DFT results

Within r2SCAN, Sc6CoZn3 (P21/m) is found to have a V/N of 19 Å³ per atom.
CaPdY (I4mm) was studied in r2SCAN, where its plasma frequency ω<sub>p</sub> equals 4.33 eV, its square root of the mean-square Fermi velocity equals 5.32 ×10⁵ m/s, its figure of merit ρ<sub>0λ</sub> equals 15.4 ×10⁻¹⁶ Ω m², its lowest free-carrier plasma energy equals 4.27 eV, its maximum plasma energy ħω_p equals 4.44 eV and its product of resistivity and electron mean free path along the most favourable axis equals 15.1 ×10⁻¹⁶ Ω m².
C<sub>15</sub>H<sub>10</sub>ClNO<sub>4</sub>S (P-1) was studied in r2SCAN+rVV10, where its DOS effective mass m<sub>d</sub>* of the conduction band equals 2.9 m₀, its conduction-band effective DOS at 300 K equals 1.2e+20 cm^-3, its energy offset of the second conduction band from the first equals 0.05 eV, its effective mass of a hole (m*<sub>h</sub>) equals 13 m₀, its hole DOS effective mass equals 9.3 m₀ and its valence band effective density of states N<sub>v</sub> at 300 K equals 7.1e+20 cm^-3.
Within r2SCAN, Al<sub>5</sub>Ru<sub>4</sub>Zn (P4/mmm) is found to have a reflectance (λ = 450 nm) of 40 %, a reflectance (λ = 550 nm) of 43 %, a reflectance (λ = 633 nm) of 44 % and a reflectance (λ = 650 nm) of 43 %.
Within r2SCAN, BN<sub>3</sub>Ti<sub>6</sub> (P2<sub>1</sub>/m) is found to have a distance between the nearest titanium and nitrogen atoms of 2.02 angstrom and a distance between the nearest titanium and boron atoms of 2.25 angstrom.
K<sub>2</sub>Np<sub>2</sub>PuSe<sub>6</sub> (C2/m) was studied in r2SCAN+rVV10, where its calculated E<sub>gap</sub> equals 0.0 eV.
Within r2SCAN, La3AcH8 (Pm-3m) is found to have a V/N of 16 Å³ per atom.
Au<sub>2</sub>Ga<sub>5</sub>Mg<sub>4</sub> (P2/m) was studied in r2SCAN, where its ratio of absorption cross-section to particle volume for a small sphere suspended in water at wavelengths of 400 to 700 nm equals 10 μm²/μm³ and its ratio of absorption cross-section to particle volume for a small sphere suspended in water at wavelengths of 700 to 1350 nm equals 1.6 μm²/μm³.
Within r2SCAN, Ag<sub>8</sub>GaIn<sub>2</sub> (C2/m) is found to have a stiffness coefficient c<sub>11</sub> of 122 GPa, a stiffness coefficient c<sub>12</sub> of 83.3 GPa, a stiffness coefficient c<sub>13</sub> of 61.1 GPa, a stiffness coefficient c<sub>22</sub> of 102 GPa, a stiffness coefficient c<sub>23</sub> of 87.6 GPa and a stiffness coefficient c<sub>33</sub> of 128 GPa.
Within r2SCAN, Li<sub>2</sub>O<sub>6</sub>UZr (R3) is found to have an average partial charge on lithium by Bader partitioning of 0.91 e, an average partial charge on uranium by Bader partitioning of 3.02 e, an average partial charge on zirconium by Bader partitioning of 2.70 e and an average partial charge on oxygen by Bader partitioning of -1.26 e.
CsAuI2Br (I4/mmm) was studied in r2SCAN+rVV10, where its absolute value of eQV_zz/h at the iodine nucleus equals 1384 MHz, its highest I NQR frequency equals 415 MHz, its principal EFG component V<sub>zz</sub> at the Br site equals 42.9 ×10²¹ V/m², its (V<sub>xx</sub> − V<sub>yy</sub>)/V<sub>zz</sub> at the Br site equals 0.00, its absolute value of eQV_zz/h at the bromine nucleus equals 321 MHz and its highest Br NQR frequency equals 160 MHz.
Within r2SCAN, Tc<sub>2</sub>Y (P6<sub>3</sub>/mmc) is found to have a width of the energy range where the principal components of Re ε differ in sign of 0.00 eV and an average interband dielectric loss factor ε″ over the 800–2500 nm band of 66.